{"compound": "orthorhombic Ba3In8Ge3", "space_group": "No. 71", "method": "DFT (r2SCAN)", "unscreened Drude plasma frequency ħω_p [eV]": 3.34, "minimum unscreened ħω_p over polarizations [eV]": 2.97, "lowest plasmon excitation energy [eV]": 10.92, "−ε_1/ε_2 at 633 nm": 0.33, "solar absorptance α_s (opaque) [%]": 33, "visible light transmittance of a 10 nm film [%]": 19}
{"compound": "tetragonal Ti2CuZn5", "space_group": "No. 139", "method": "DFT (r2SCAN)", "unscreened Drude plasma frequency ħω_p [eV]": 5.78, "minimum unscreened ħω_p over polarizations [eV]": 5.26, "lowest plasmon excitation energy [eV]": 14.63, "solar absorptance α_s (opaque) [%]": 42, "visible light transmittance of a 10 nm film [%]": 22, "width of the hyperbolic region [eV]": 0.00}
{"compound": "trigonal Ag4InAl2", "space_group": "No. 156", "method": "DFT (r2SCAN)", "unscreened Drude plasma frequency ħω_p [eV]": 6.46, "minimum unscreened ħω_p over polarizations [eV]": 5.77, "lowest plasmon excitation energy [eV]": 10.07, "−ε_1/ε_2 at 633 nm": 0.76, "solar absorptance α_s (opaque) [%]": 22, "visible light transmittance of a 10 nm film [%]": 16}
{"compound": "tetragonal Au2Zn2Sb", "space_group": "No. 139", "method": "DFT (r2SCAN)", "unscreened Drude plasma frequency ħω_p [eV]": 6.81, "minimum unscreened ħω_p over polarizations [eV]": 4.78, "lowest plasmon excitation energy [eV]": 12.13, "−ε_1/ε_2 at 633 nm": 0.48, "solar absorptance α_s (opaque) [%]": 28, "visible light transmittance of a 10 nm film [%]": 18}
{"compound": "monoclinic NbNi2Se3", "space_group": "No. 11", "method": "r²SCAN+rVV10", "unscreened Drude plasma frequency ħω_p [eV]": 1.83, "minimum unscreened ħω_p over polarizations [eV]": 0.94, "lowest plasmon excitation energy [eV]": 20.03, "solar absorptance α_s (opaque) [%]": 60, "visible light transmittance of a 10 nm film [%]": 31, "width of the hyperbolic region [eV]": 0.00}
{"compound": "tetragonal ordered YZn2Ga1.5Al0.5", "space_group": "No. 115", "method": "DFT (r2SCAN)", "unscreened Drude plasma frequency ħω_p [eV]": 4.70, "minimum unscreened ħω_p over polarizations [eV]": 3.82, "lowest plasmon excitation energy [eV]": 13.91, "solar absorptance α_s (opaque) [%]": 41, "visible light transmittance of a 10 nm film [%]": 18, "width of the hyperbolic region [eV]": 0.00}
{"compound": "cubic CaZrIr4", "space_group": "No. 216", "method": "DFT (r2SCAN)", "unscreened Drude plasma frequency ħω_p [eV]": 2.42, "lowest plasmon excitation energy [eV]": 8.30, "−ε_1/ε_2 at 633 nm": 0.06, "solar absorptance α_s (opaque) [%]": 32, "visible light transmittance of a 10 nm film [%]": 9, "absorptive part ε_2 of the interband dielectric function averaged from 800 to 2500 nm": 68}
{"compound": "orthorhombic AuGe2SiP4", "space_group": "No. 42", "method": "DFT (r2SCAN)", "unscreened Drude plasma frequency ħω_p [eV]": 3.46, "minimum unscreened ħω_p over polarizations [eV]": 1.52, "lowest plasmon excitation energy [eV]": 17.70, "solar absorptance α_s (opaque) [%]": 57, "visible light transmittance of a 10 nm film [%]": 32, "width of the hyperbolic region [eV]": 0.66}
{"compound": "tetragonal Fe4Ir2GaSi", "space_group": "No. 115", "method": "DFT (r2SCAN)", "unscreened Drude plasma frequency ħω_p [eV]": 5.12, "lowest plasmon excitation energy [eV]": 20.79, "−ε_1/ε_2 at 633 nm": 0.03, "solar absorptance α_s (opaque) [%]": 42, "visible light transmittance of a 10 nm film [%]": 21, "width of the hyperbolic region [eV]": 0.00}
{"compound": "rhombohedral Rh3In3Ga", "space_group": "No. 166", "method": "DFT (r2SCAN)", "unscreened Drude plasma frequency ħω_p [eV]": 3.92, "lowest plasmon excitation energy [eV]": 12.91, "−ε_1/ε_2 at 633 nm": 0.45, "solar absorptance α_s (opaque) [%]": 40, "visible light transmittance of a 10 nm film [%]": 34, "width of the hyperbolic region [eV]": 0.00}
{"compound": "trigonal La2Pt6Al", "space_group": "No. 164", "method": "DFT (r2SCAN)", "unscreened Drude plasma frequency ħω_p [eV]": 3.71, "minimum unscreened ħω_p over polarizations [eV]": 3.53, "lowest plasmon excitation energy [eV]": 11.83, "solar absorptance α_s (opaque) [%]": 45, "visible light transmittance of a 10 nm film [%]": 18, "width of the hyperbolic region [eV]": 0.00}
{"compound": "tetragonal Y2Pd9Ag", "space_group": "No. 123", "method": "DFT (r2SCAN)", "unscreened Drude plasma frequency ħω_p [eV]": 3.72, "minimum unscreened ħω_p over polarizations [eV]": 3.14, "lowest plasmon excitation energy [eV]": 8.33, "solar absorptance α_s (opaque) [%]": 45, "visible light transmittance of a 10 nm film [%]": 24, "width of the hyperbolic region [eV]": 0.00}
{"compound": "Y2MgMnC", "space_group": "P4/mmm", "method": "DFT (r2SCAN)", "unscreened Drude plasma frequency ħω_p [eV]": 2.15, "minimum unscreened ħω_p over polarizations [eV]": 1.95, "lowest plasmon excitation energy [eV]": 13.64, "solar absorptance α_s (opaque) [%]": 50, "visible light transmittance of a 10 nm film [%]": 35, "width of the hyperbolic region [eV]": 0.00}
{"compound": "tetragonal MgAgSn2", "space_group": "No. 123", "method": "DFT (r2SCAN)", "unscreened Drude plasma frequency ħω_p [eV]": 8.30, "minimum unscreened ħω_p over polarizations [eV]": 7.47, "lowest plasmon excitation energy [eV]": 12.73, "−ε_1/ε_2 at 633 nm": 0.70, "solar absorptance α_s (opaque) [%]": 20, "visible light transmittance of a 10 nm film [%]": 19}
{"compound": "C14 LuTc2", "method": "DFT (r2SCAN)", "unscreened Drude plasma frequency ħω_p [eV]": 4.27, "lowest plasmon excitation energy [eV]": 10.26, "−ε_1/ε_2 at 633 nm": 0.32, "solar absorptance α_s (opaque) [%]": 33, "visible light transmittance of a 10 nm film [%]": 16, "width of the hyperbolic region [eV]": 0.00}
{"compound": "cubic Zr4Cu2C", "space_group": "No. 227", "method": "DFT (r2SCAN)", "unscreened Drude plasma frequency ħω_p [eV]": 2.36, "lowest plasmon excitation energy [eV]": 16.84, "−ε_1/ε_2 at 633 nm": 0.03, "solar absorptance α_s (opaque) [%]": 46, "visible light transmittance of a 10 nm film [%]": 32, "absorptive part ε_2 of the interband dielectric function averaged from 800 to 2500 nm": 37}
{"compound": "tetragonal SrIrSn5", "space_group": "No. 123", "method": "DFT (r2SCAN)", "unscreened Drude plasma frequency ħω_p [eV]": 4.01, "minimum unscreened ħω_p over polarizations [eV]": 3.87, "lowest plasmon excitation energy [eV]": 13.81, "−ε_1/ε_2 at 633 nm": 0.09, "solar absorptance α_s (opaque) [%]": 38, "visible light transmittance of a 10 nm film [%]": 18}
{"compound": "orthorhombic Y3As2Se", "space_group": "No. 71", "method": "DFT (r2SCAN)", "unscreened Drude plasma frequency ħω_p [eV]": 4.26, "minimum unscreened ħω_p over polarizations [eV]": 4.19, "lowest plasmon excitation energy [eV]": 1.38, "optical transparency window width ΔE above the plasmon [eV]": 0.42, "solar absorptance α_s (opaque) [%]": 59, "visible light transmittance of a 10 nm film [%]": 59}
{"compound": "orthorhombic Ti4VIr3", "space_group": "No. 47", "method": "DFT (r2SCAN)", "unscreened Drude plasma frequency ħω_p [eV]": 3.32, "minimum unscreened ħω_p over polarizations [eV]": 2.50, "lowest plasmon excitation energy [eV]": 13.06, "solar absorptance α_s (opaque) [%]": 40, "visible light transmittance of a 10 nm film [%]": 16, "width of the hyperbolic region [eV]": 0.00}
{"compound": "orthorhombic LaZn2", "space_group": "No. 74", "method": "DFT (r2SCAN)", "unscreened Drude plasma frequency ħω_p [eV]": 3.73, "lowest plasmon excitation energy [eV]": 12.23, "−ε_1/ε_2 at 633 nm": 0.16, "solar absorptance α_s (opaque) [%]": 37, "visible light transmittance of a 10 nm film [%]": 20, "width of the hyperbolic region [eV]": 0.00}
{"compound": "La2RhSe", "space_group": "Cmcm", "method": "r²SCAN+rVV10", "unscreened Drude plasma frequency ħω_p [eV]": 3.40, "minimum unscreened ħω_p over polarizations [eV]": 1.27, "lowest plasmon excitation energy [eV]": 11.15, "solar absorptance α_s (opaque) [%]": 54, "visible light transmittance of a 10 nm film [%]": 35, "width of the hyperbolic region [eV]": 0.00}
{"compound": "tetragonal NdNi2Si2", "space_group": "No. 139", "method": "DFT (r2SCAN)", "unscreened Drude plasma frequency ħω_p [eV]": 4.95, "minimum unscreened ħω_p over polarizations [eV]": 4.53, "lowest plasmon excitation energy [eV]": 16.28, "−ε_1/ε_2 at 633 nm": 0.05, "solar absorptance α_s (opaque) [%]": 45, "visible light transmittance of a 10 nm film [%]": 45}
{"compound": "tetragonal Ca2NiPd3As4", "space_group": "No. 115", "method": "DFT (r2SCAN)", "unscreened Drude plasma frequency ħω_p [eV]": 4.05, "minimum unscreened ħω_p over polarizations [eV]": 3.28, "lowest plasmon excitation energy [eV]": 15.13, "−ε_1/ε_2 at 633 nm": 0.83, "solar absorptance α_s (opaque) [%]": 40, "visible light transmittance of a 10 nm film [%]": 48}
{"compound": "CrMnFe", "space_group": "P3m1", "method": "DFT (r2SCAN)", "unscreened Drude plasma frequency ħω_p [eV]": 4.43, "minimum unscreened ħω_p over polarizations [eV]": 3.87, "lowest plasmon excitation energy [eV]": 12.02, "solar absorptance α_s (opaque) [%]": 40, "visible light transmittance of a 10 nm film [%]": 17, "width of the hyperbolic region [eV]": 0.00}